Relaxed structures from a DFT study of Cl on C's site next to Ti on Si's site in SiC (P63mc); 4H polytype, on the quasi-cubic site of C and the quasi-cubic site of Si

They can include metastable forms, forms that only their symmetry keeps from distorting, and reference structures, such as a clean host or a free molecule. Many lattices were held, and may come from another functional. Learned potentials proposed many of the starting structures, and made any amorphous part.

A supercell with the defect (79 C, 1 Cl, 79 Si and 1 Ti atoms, net moment 1 μB), relaxed in HSE06:
160
Lattice="-6.1558 10.6622 0 7.6948 -2.6655 -10.0772 -12.3116 -5.3311 0" pbc="T T T"
Si 0.003 -5.336 -10.076
Si -7.694 -2.649 -10.065
Si -1.538 -2.646 -10.076
Si -3.082 -0.005 -10.074
Si -4.596 2.658 -10.065
Si 1.543 2.668 -10.075
Cl -10.793 2.681 -8.315
C -6.182 -5.302 -8.199
C -3.06 -5.304 -8.195
C -4.611 -2.672 -8.193
C -1.534 -2.651 -8.182
C 1.518 -2.654 -8.184
C 4.572 -2.661 -8.201
C -7.687 -2.641 -8.177
C -9.268 -0.06 -8.237
C -6.098 -0.027 -8.227
C -3.058 -0.005 -8.181
C 0.004 0.004 -8.184
C 3.076 0.007 -8.182
C -4.608 2.647 -8.18
C -1.537 2.649 -8.185
C -7.644 2.725 -8.229
C 1.535 2.661 -8.18
C -6.152 5.337 -8.184
C -3.092 5.326 -8.192
C -0.024 5.307 -8.202
Si -0.007 -3.555 -7.556
Si -6.173 -3.511 -7.557
Si -3.07 -3.523 -7.559
Si -4.599 -0.896 -7.579
Si 4.603 -0.879 -7.556
Si -3.084 1.77 -7.558
Si 3.088 1.797 -7.558
Si -7.683 4.442 -7.561
Si -4.63 4.42 -7.56
Si -1.568 4.411 -7.566
Si 1.543 4.437 -7.567
Si -3.129 7.099 -7.563
Si -4.623 -5.908 -7.478
Si -1.528 -0.878 -7.547
Si 1.533 -0.877 -7.55
Si -7.671 -0.817 -7.537
Si -6.186 1.726 -7.537
Si 0.006 1.77 -7.55
Si -0.259 6.966 -7.485
Si -8.619 1.423 -7.349
C -7.691 -6.222 -5.67
C -9.233 -3.552 -5.663
C -6.158 -3.554 -5.661
C -3.083 -3.554 -5.668
C -10.773 -0.879 -5.671
C -4.622 -0.895 -5.678
C -12.33 1.77 -5.668
C -3.076 1.775 -5.662
C -7.697 4.439 -5.661
C -4.619 4.44 -5.662
C -1.544 4.444 -5.675
C -10.775 4.457 -5.664
C -6.161 7.106 -5.664
C -3.082 7.106 -5.674
C -7.694 -0.905 -5.64
C -1.534 -0.883 -5.641
C 1.532 -0.884 -5.644
C -9.215 1.769 -5.63
C -6.136 1.781 -5.64
C 0.001 1.772 -5.644
Si -10.767 -2.655 -5.052
Si -3.094 -0.003 -5.055
Si -10.763 2.661 -5.064
Si -1.543 2.671 -5.052
Si -6.169 -5.319 -5.027
Si -7.695 -2.669 -5.026
Si -4.621 -2.661 -5.042
Si -1.545 -2.668 -5.048
Si -9.223 -0.015 -5.011
Si -6.159 0 -5.04
Si 0 0.004 -4.994
Si 3.083 0.004 -5.049
Si -7.671 2.668 -5.008
Si -4.608 2.667 -5.029
Si -9.215 5.339 -5.028
Si -6.155 5.329 -5.039
Si -3.084 5.329 -5.045
Si 0 5.311 -5.033
Si -4.618 7.992 -5.048
Si -1.558 8.005 -5.029
C -9.204 -5.339 -3.176
C -4.622 -2.667 -3.151
C -10.765 -2.638 -3.173
C -12.313 0.002 -3.154
C -3.111 -0.007 -3.174
C -13.848 2.665 -3.152
C -10.775 2.665 -3.173
C -1.546 2.693 -3.174
C -12.303 5.33 -3.153
C -3.076 5.334 -3.163
C -7.718 7.978 -3.172
C -4.599 7.981 -3.177
C -7.696 -2.671 -3.136
C -9.235 0.001 -3.133
C -6.164 -0.002 -3.146
C -7.688 2.672 -3.129
C -4.613 2.671 -3.136
C -9.237 5.325 -3.149
C -6.156 5.331 -3.149
C 0.003 0 -3.037
Si -1.633 0.941 -2.559
Si -10.68 -4.389 -2.539
Si -7.677 -4.444 -2.509
Si -12.309 -1.776 -2.527
Si -9.225 -1.768 -2.506
Si -6.159 -1.776 -2.514
Si -3.084 -1.779 -2.529
Si -13.854 0.887 -2.523
Si -10.774 0.89 -2.52
Si -7.695 0.892 -2.512
Si -4.638 0.892 -2.516
Si -9.235 3.55 -2.518
Si -15.388 3.555 -2.519
Si -12.305 3.555 -2.523
Si -6.151 3.56 -2.505
Si -3.083 3.572 -2.513
Si -10.769 6.219 -2.516
Si -7.698 6.207 -2.515
Si -4.61 6.212 -2.52
Si -6.158 8.787 -2.541
C -10.572 -4.333 -0.706
C -1.763 1.013 -0.697
C -6.157 8.675 -0.707
C -12.308 -1.778 -0.631
C -6.156 -1.773 -0.619
C -9.212 -1.738 -0.613
Ti -0.058 0.039 -0.644
C -13.849 0.884 -0.636
C -10.777 0.891 -0.625
C -7.704 0.902 -0.619
C -4.669 0.89 -0.619
C -9.241 3.541 -0.625
C -15.384 3.555 -0.625
C -12.299 3.554 -0.635
C -6.158 3.559 -0.614
C -3.095 3.592 -0.619
C -13.798 6.218 -0.624
C -10.76 6.215 -0.623
C -7.714 6.185 -0.621
C -4.602 6.195 -0.632
C -9.237 8.884 -0.632
Si -10.74 -2.646 -0.022
Si -12.316 0.004 -0.007
Si -6.185 0.002 0
Si -3.139 0.003 -0.025
Si -13.834 2.658 -0.012
Si -7.695 2.671 0
Si -4.622 2.672 0.001
Si -1.568 2.709 -0.019
Si -9.24 5.311 0
Si -15.347 5.351 -0.013
Si -10.779 7.99 -0.007
Si -7.701 7.961 -0.028
Si -4.617 7.964 -0.016

A supercell with the defect (79 C, 1 Cl, 79 Si and 1 Ti atoms, net moment 3 μB), relaxed in HSE06:
160
Lattice="-6.1558 10.6622 0 7.6948 -2.6655 -10.0772 -12.3116 -5.3311 0" pbc="T T T"
Cl -10.78 2.674 -8.32
C -6.176 -5.307 -8.195
C -3.06 -5.305 -8.192
C -7.69 -2.663 -8.186
C -4.616 -2.666 -8.193
C 1.519 -2.659 -8.187
C 4.577 -2.662 -8.199
C -1.534 -2.649 -8.185
C -9.239 -0.053 -8.217
C -6.135 -0.008 -8.203
C -3.069 -0.004 -8.184
C 0.003 0.004 -8.188
C 3.078 0.001 -8.186
C -1.536 2.649 -8.187
C -7.638 2.701 -8.211
C -4.594 2.659 -8.187
C 1.539 2.665 -8.185
C -6.154 5.334 -8.187
C -3.086 5.328 -8.194
C -0.017 5.307 -8.198
Si -0.007 -3.554 -7.557
Si -6.17 -3.523 -7.556
Si -3.068 -3.519 -7.559
Si -7.677 -0.886 -7.55
Si -4.611 -0.89 -7.569
Si 1.532 -0.882 -7.552
Si 4.606 -0.884 -7.553
Si -6.133 1.763 -7.551
Si -3.074 1.769 -7.555
Si 0.006 1.77 -7.55
Si 3.081 1.783 -7.559
Si -7.682 4.447 -7.552
Si -4.622 4.433 -7.559
Si -1.564 4.412 -7.563
Si 1.54 4.436 -7.558
Si -3.123 7.102 -7.563
Si -4.62 -5.928 -7.476
Si -1.53 -0.877 -7.547
Si -0.255 6.968 -7.478
Si -8.75 1.501 -7.387
C -7.691 -6.223 -5.667
C -9.233 -3.553 -5.666
C -6.16 -3.553 -5.661
C -3.085 -3.552 -5.67
C -10.773 -0.879 -5.668
C -7.696 -0.897 -5.654
C -4.624 -0.893 -5.675
C 1.532 -0.885 -5.652
C -12.33 1.769 -5.659
C -6.144 1.78 -5.653
C -3.077 1.775 -5.663
C 0.001 1.773 -5.651
C -7.695 4.441 -5.657
C -4.618 4.441 -5.662
C -1.544 4.443 -5.674
C -10.773 4.457 -5.657
C -6.161 7.107 -5.665
C -3.082 7.105 -5.674
C -1.535 -0.883 -5.648
C -9.214 1.769 -5.628
Si -10.77 2.664 -5.055
Si -6.172 -5.32 -5.023
Si -7.699 -2.668 -5.028
Si -4.621 -2.661 -5.038
Si -1.545 -2.665 -5.046
Si -9.228 -0.019 -5.01
Si -6.157 -0.001 -5.038
Si -3.089 -0.004 -5.048
Si 0 0.003 -4.986
Si 3.079 0.001 -5.047
Si -7.668 2.673 -5.007
Si -4.607 2.667 -5.029
Si -1.54 2.669 -5.047
Si 1.541 2.672 -5.048
Si -9.215 5.343 -5.024
Si -6.151 5.334 -5.034
Si -3.081 5.33 -5.041
Si -0.003 5.311 -5.026
Si -4.617 7.994 -5.047
Si -1.56 8.004 -5.024
C -9.208 -5.34 -3.177
C -4.622 -2.667 -3.15
C -10.767 -2.639 -3.176
C -3.106 -0.01 -3.177
C -10.774 2.664 -3.169
C -1.543 2.69 -3.178
C -3.076 5.333 -3.159
C -7.716 7.979 -3.176
C -4.599 7.983 -3.178
C -7.697 -2.668 -3.14
C -12.313 0.001 -3.15
C -9.234 0.002 -3.136
C -6.164 -0.001 -3.149
C -0.002 0.002 -3.066
C -13.85 2.665 -3.148
C -7.688 2.671 -3.132
C -4.614 2.668 -3.141
C -12.305 5.33 -3.149
C -9.235 5.326 -3.148
C -6.154 5.332 -3.146
Si -10.695 -4.398 -2.531
Si -7.685 -4.444 -2.51
Si -12.31 -1.783 -2.526
Si -9.23 -1.771 -2.506
Si -6.158 -1.776 -2.516
Si -3.078 -1.776 -2.529
Si -13.853 0.887 -2.522
Si -10.775 0.888 -2.52
Si -7.694 0.892 -2.512
Si -4.628 0.887 -2.516
Si -1.616 0.931 -2.534
Si -15.394 3.559 -2.523
Si -12.309 3.555 -2.521
Si -9.235 3.551 -2.518
Si -6.147 3.56 -2.507
Si -3.076 3.563 -2.515
Si -10.768 6.221 -2.517
Si -7.696 6.214 -2.513
Si -4.609 6.218 -2.518
Si -6.156 8.802 -2.533
C -10.528 -4.3 -0.715
C -1.779 1.021 -0.716
C -6.162 8.62 -0.717
C -12.309 -1.779 -0.629
C -6.155 -1.774 -0.621
C -9.208 -1.727 -0.615
Ti 0.001 0.007 -0.587
C -13.848 0.89 -0.629
C -10.779 0.891 -0.625
C -7.703 0.905 -0.621
C -4.671 0.886 -0.621
C -9.243 3.538 -0.625
C -15.388 3.559 -0.627
C -12.303 3.554 -0.628
C -6.156 3.558 -0.616
C -3.091 3.589 -0.621
C -13.791 6.218 -0.623
C -10.755 6.217 -0.624
C -7.718 6.176 -0.62
C -4.594 6.191 -0.627
C -9.234 8.885 -0.632
Si -7.692 -2.667 -0.005
Si -10.736 -2.642 -0.025
Si -15.387 0.005 -0.001
Si -12.316 -0.002 -0.011
Si -9.23 0.025 -0.002
Si -6.183 0.002 -0.004
Si -3.12 0.014 -0.031
Si -13.847 2.665 -0.012
Si -10.777 2.658 0
Si -7.693 2.672 -0.002
Si -4.618 2.666 -0.006
Si -1.568 2.683 -0.028
Si -12.284 5.328 0
Si -9.238 5.307 -0.004
Si -6.151 5.334 -0.004
Si -15.348 5.356 -0.023
Si -10.772 7.996 -0.011
Si -7.701 7.957 -0.03
Si -4.621 7.964 -0.025
